Simulation summary

compound	symmetry	functional	remark	MgCu2O3–MgCo2O3 mixing energy (Pmmn endmembers as reference) [meV atom⁻¹]
Mg2CoCu3O6	Pm	HSE06	doubtful: it includes the strain energy of another functional's geometry	-121.0